{"compound": "one lead atom on an unsupported 1H-phase NbS₂ monolayer with one sulfur vacancy on the upper side", "system": "adsorbed from above", "method": "rev-vdW-DF2", "shortest Pb-S distance [Å]": 2.92}